Within HSEsol, In<sub>2</sub>Nb (space group P4/mmm, No. 123) is found to have an elastic-constant Debye temperature T<sub>D</sub> of 243.4 K.

Within MACE-MPA-0 (machine-learned potential), Mg4IrNiIn2 (space group P-6m2) is found to have a lowest optical-branch frequency at the BZ center (negative for an imaginary mode) of 57.47 cm⁻¹.

Within GW (G₀W₀@PBE), AuO<sub>2</sub>Sc (space group P6<sub>3</sub>/mmc, No. 194) is found to have a calculated bandgap of 2.8 eV.

NaS<sub>3</sub>Tl (space group Cm, No. 8) was studied in r2SCAN, where its low-frequency dielectric constant equals 15.

Within LDA, Cd<sub>2</sub>Mg<sub>2</sub>SSe<sub>3</sub> (space group P3m1, No. 156) (-1% (11-20) biaxial strain) is found to have a strain energy of 1.052 meV/atom and an average in-plane normal stress (+ tensile, − compressive) of -0.686 GPa.

GeHfO<sub>3</sub> (space group R3m, No. 160) was studied in PBEsol, where its volume equals 14 A^3/atom.

Within RPA@r2SCAN, CaAl2C2 (space group P-3m1) is found to have a formation enthalpy of -0.4 eV atom⁻¹.

CdSe<sub>8</sub>SnZn<sub>6</sub> (space group P-42m, No. 111) was studied in PBEsol, where its volume equals 25 A^3/atom.

Ga2AlB2Sb5 (space group Cm) was studied in B3LYP, where its volume equals 25 A^3/atom.

Within r2SCAN, Ge<sub>2</sub>IrLaSi (space group I4mm, No. 107) is found to have a calculated density of 8.656 g/cm^3, a mean NN distance of 2.560 Å, a lattice constant a of 4.413 Å, a lattice parameter c of 9.938 Å and a mean bond length between the Ir site and its 5 nearest neighbours of 2.441 Å.

Mg<sub>3</sub>S<sub>5</sub>Se<sub>2</sub>Zn<sub>4</sub> (space group R3m, No. 160) was studied in SevenNet-0+D3(BJ) (machine-learned potential), where its incompressibility equals 64 GPa.

Within PET-OMAD-S (machine-learned potential), Cd<sub>3</sub>LiPt<sub>4</sub> (space group I4/mmm, No. 139) is found to have an incompressibility of 146 GPa.

Within HSE06, Cd2 Cs1 Rb1 Sb2 (space group #99) is found to have a calculated bandgap of 0.0 eV.

Within HISS+SOC, Ge<sub>2</sub>Ni<sub>3</sub>Ru<sub>3</sub>Si (space group P-62m, No. 189) is found to have a DOS near E<sub>F</sub> (about ±0.2 eV) of 0.608 states/eV per atom.

Measurements on unstrained GeO2 (rutile, P42/mnm) find a band gap of 4.6 eV. Within r2SCAN, GeO<sub>2</sub> (space group Ima2, No. 46) (uniaxial [100] strain of -1%) is found to have a calculated bandgap of 4.5 eV.

CuPbTi<sub>2</sub> (space group P4/mmm, No. 123) was studied in PET-OMat-S (machine-learned potential), where its elastic stiffness coefficient c<sub>44</sub> equals 76.66 GPa, its Hill-averaged Poisson ratio equals 0.306, its longitudinal wave speed c<sub>L</sub> in a polycrystal equals 4.284 km s⁻¹, its transverse sound velocity v<sub>t</sub> of the polycrystalline aggregate equals 2.266 km s⁻¹ and its elastic-constant Debye temperature T<sub>D</sub> equals 291.2 K.

Ag<sub>6</sub>In<sub>3</sub>Nb<sub>2</sub>Ta (space group Cmmm, No. 65) was studied in HISS, where its calculated bandgap equals 0.0 eV.

Au<sub>2</sub>RuV (space group P4/mmm, No. 123) was studied in r2SCAN (remark: doubtful: two programs disagree under PBEsol), where its lattice constant a equals 3.861 Å and its mean NN distance equals 2.730 Å.

Within MACE-MPA-0 (machine-learned potential), YVIr2Al (space group I-4m2) (remark: without LO-TO splitting) is found to have a top zone-centre optical mode of 280 cm⁻¹.

Within optPBE-vdW, BeZnSn2N4 (space group I-4) is found to have a volume of 13 A^3/atom.

TiGa2Al (space group I-4m2) was studied in SevenNet-l3i5 (machine-learned potential) (remark: without LO-TO splitting), where its top zone-centre optical mode equals 269 cm⁻¹.

TaRh5 (space group Cmmm) was studied in SG4, where its formation enthalpy equals -0.4 eV atom⁻¹.

Within HSE06, CaTe (space group P63/mmc) (+0.5% uniaxial strain along [1-100]) is found to have a calculated min. direct gap of 2.897 eV.

Zr4BiAs3Se4 (space group Cm) was studied in PBEsol, where its longitudinal wave speed c<sub>L</sub> in a polycrystal equals 4.920 km s⁻¹, its transverse sound velocity v<sub>t</sub> of the polycrystalline aggregate equals 2.875 km s⁻¹ and its elastic-constant Debye temperature T<sub>D</sub> equals 344.9 K.